Computed values

amorphous SiO2 with a surface OH density of 4.1 nm⁻², reaction O-H* + O-Nb(NtBu)(NEt2)2* → (O)2Nb(NtBu)(NEt2)* + HNEt2 (later ligand exchange; following O-H* + Nb(NtBu)(NEt2)3 → O-Nb(NtBu)(NEt2)2* + HNEt2; the grafted Nb is bonded to one O of the surface), 1.45 nm² supercell; rev-vdW-DF2//r²SCAN+rVV10 (remark: r2SCAN+rVV10 missed its lab check on barriers; may be largely strain; one patch of a glass that a learned potential made); activation barrier from the start of the path 0.28 eV; backward activation energy from the adsorbed product complex 0.58 eV; overall barrier height including desorption, max(Ej − Ei) over all states i and later states j 0.56 eV
corundum (Al2O3), calcium dopant on an aluminum site complexed with a vacancy on the oxygen sublattice, charge +2, spin 1/2, about C1 symmetry, nucleus: O with 3 Al at 1.84 to 1.91 Å and 1 Ca at 2.33 Å, 2.67 Å from the atom with the most spin; r²SCAN on HSE06 geometries; ¹⁷O CQ 2.80 MHz; spin-up minus spin-down electron count in the atom's Voronoi cell 0.031 electrons
wurtzite AlN [P63mc], interstitial Pt, neutral; DFT (PBEsol); minimum platinum–nitrogen separation r_min 1.98 angstrom; radial force constant of the shortest Pt–N pair 18.6 eV/Å²; interatomic distance r_Pt–N (2nd nearest N) 2.09 angstrom; Pt–N stretching force constant for the 2nd nearest N atom 11.7 eV/Å²; minimum platinum–aluminum separation r_min 2.21 angstrom; radial force constant of the shortest Pt–Al pair 15.8 eV/Å²
V2N [#162], iron diffusion by exchange with a vacancy, occupying the V lattice site, associated with a missing V atom; DFT (r2SCAN) (remark: not checked against measurements; activation energies built on it missed their lab check); activation energy for migration within the (001) plane 2.54 eV; upper bound on the 3D migration barrier 2.67 eV; maximum saddle-point energy of the dopant-moving jumps, with the lowest dopant–vacancy pair as zero 1.61 eV